Calculated properties

bare Mo(110), ordered monolayer of the carboxylic acid C12H24O3 (R-COOH → RCOO* + ½ H2, R = 11-hydroxyundecyl), 4.77 molecules per nm², 1 per cell
functional: rev-vdW-DF2
remark: this kind of calculation missed its lab check; a carboxylate has bent over, and binds through its carbon too
molecular layer thickness, taken as the vertical distance from the uncoated surface's top atom to the layer's top atom, H not counted: 14.4 angstrom

clean Cu(111), ordered monolayer of the phosphonic acid C18H39O3P (R-PO(OH)2 → RPO3* + H2, R = octadecyl), 4.55 molecules per nm², 1 per cell
functional: rev-vdW-DF2
remark: this kind of calculation missed its lab check
molecular layer thickness, taken as the vertical distance from the uncoated surface's top atom to the layer's top atom, H not counted: 20.9 angstrom

bare α-Al2O3(0001) slab, ordered monolayer of the thiol C11H25NS (R-SH → RS* + H*, R = 11-aminoundecyl, H* on a surface anion), 2.56 molecules per nm², 1 per cell
functional: rev-vdW-DF2
remark: this kind of calculation missed its lab check
molecular layer thickness, taken as the vertical distance from the uncoated surface's top atom to the layer's top atom, H not counted: 8.8 angstrom

clean Au(111), ordered monolayer of the phosphonic acid C12H27O3P (R-PO(OH)2 → RPO3H* + ½ H2, R = dodecyl), 3.92 molecules per nm², 2 per cell
functional: rev-vdW-DF2
remark: this kind of calculation missed its lab check; without the herringbone reconstruction
molecular layer thickness, taken as the vertical distance from the uncoated surface's top atom to the layer's top atom, H not counted: 13.9 angstrom

HfO2(001) (monoclinic, clean surface), ordered monolayer of the carboxylic acid C3H6O2 (R-COOH → RCOO* + H*, R = ethyl, H* on a surface anion), 2.53 molecules per nm², 2 per cell
functional: rev-vdW-DF2
remark: this kind of calculation missed its lab check; includes a rearrangement of the surface
molecular layer thickness, taken as the vertical distance from the uncoated surface's top atom to the layer's top atom, H not counted: 3.1 angstrom

clean Ag(111), ordered monolayer of the carboxylic acid C19H38O2 (R-COOH → RCOO* + ½ H2, R = octadecyl), 5.56 molecules per nm², 2 per cell
functional: rev-vdW-DF2
remark: this kind of calculation missed its lab check
molecular layer thickness, taken as the vertical distance from the uncoated surface's top atom to the layer's top atom, H not counted: 23.6 angstrom

α-cristobalite SiO2(101) surface with 4.9 single silanol groups per nm², ordered monolayer of the silanetriol C7H10O3Si (O-H* + R-Si(OH)3 → O-Si(OH)2R* + H2O, R = benzyl), 2.45 molecules per nm², 1 per cell
functional: rev-vdW-DF2
remark: this kind of calculation missed its lab check; the silanes aren't cross-linked
molecular layer thickness, taken as the vertical distance from the uncoated surface's top atom to the layer's top atom, H not counted: 4.8 angstrom

clean Co(0001), ordered monolayer of the alkyne C10H18 (R-C≡CH → RCC* + ½ H2, R = octyl), 3.81 molecules per nm², 1 per cell
functional: rev-vdW-DF2
remark: this kind of calculation missed its lab check
molecular layer thickness, taken as the vertical distance from the uncoated surface's top atom to the layer's top atom, H not counted: 8.4 angstrom

bare Ta(110), ordered monolayer of the thiol C8H18S (R-SH → RS* + ½ H2, R = octyl), 3.72 molecules per nm², 2 per cell
functional: rev-vdW-DF2
remark: this kind of calculation missed its lab check
molecular layer thickness, taken as the vertical distance from the uncoated surface's top atom to the layer's top atom, H not counted: 9.1 angstrom

clean TiO2 anatase (101), ordered monolayer of the amine C12H27N (R-NH2 → RNH2*, R = dodecyl), 2.58 molecules per nm², 1 per cell
functional: rev-vdW-DF2
remark: this kind of calculation missed its lab check
molecular layer thickness, taken as the vertical distance from the uncoated surface's top atom to the layer's top atom, H not counted: 8.2 angstrom

bare wurtzite ZnO(10-10), ordered monolayer of the thiol C18H38S (R-SH → RS* + H*, R = octadecyl, H* on a surface anion), 3.98 molecules per nm², 2 per cell
functional: rev-vdW-DF2
remark: this kind of calculation missed its lab check
molecular layer thickness, taken as the vertical distance from the uncoated surface's top atom to the layer's top atom, H not counted: 18.0 angstrom

clean Ru(0001), ordered monolayer of the thiol C6H6S (R-SH → RS* + ½ H2, R = phenyl), 4.54 molecules per nm², 2 per cell
functional: rev-vdW-DF2
remark: this kind of calculation missed its lab check
molecular layer thickness, taken as the vertical distance from the uncoated surface's top atom to the layer's top atom, H not counted: 6.3 angstrom